Calculated properties

otherwise Cl-terminated Si(001)-(2×1), reaction Si3H8(g) → Si2H5* + SiH3* (dissociative adsorption) at the two atoms of one dimer (bare Si and bare Si), slab area 2.36 nm² per cell / transition-state theory on HSE06-D3(BJ)//r²SCAN+rVV10 with a ωB97M-V cluster correction (remark: r2SCAN+rVV10 missed its lab check on barriers) / log10(k/s⁻¹) from the adsorbed state at 800 °C: 9.8 / log10(k/s⁻¹) from the adsorbed state at 1000 °C: 10.1
α-cristobalite SiO2(101) terminated by 4.9 non-geminal single silanol groups per nm², reaction O-Hf(C5H5)2Cl* + H2O → O-Hf(C5H5)2(OH)* + HCl (co-reactant's ligand exchange; following O-H* + HfCp2Cl2 → O-Hf(C5H5)2Cl* + HCl; the grafted Hf is bonded to one O of the surface), periodic surface cell, 1.63 nm² / transition-state theory on ωB97M-V//r²SCAN+rVV10 (remark: r2SCAN+rVV10 missed its lab check on barriers; a higher saddle may lie on the way; the products lie above the transition state) / log10(k/s⁻¹) from the adsorbed state at 300 °C: 2.8 / log10(k/s⁻¹) from the adsorbed state at 400 °C: 4.2
Si(001) 2×1 surface without co-adsorbates, reaction SiH3* → SiH2* + H* (decomposition of an adsorbed fragment; the group's H moves to a surface Si atom that is three or more bonds from its site, and its Si atom bonds to a surface Ge atom that is bonded to its site) at the two atoms of one dimer (Si-SiH3 and Ge-H), periodic surface cell, 2.36 nm² / transition-state theory on RPBE//r²SCAN+rVV10 (remark: r2SCAN+rVV10 missed its lab check on barriers; a bare dimer is flat rather than buckled in some state; a lower path may exist; a spin crossing wasn't calculated; a structure isn't fully relaxed; its electronic state is in doubt) / log10(k/s⁻¹) at 400 °C: 4.6 / log10(k/s⁻¹) at 600 °C: 6.4 / log10(k/s⁻¹) at 800 °C: 7.5 / log10(k/s⁻¹) at 1000 °C: 8.3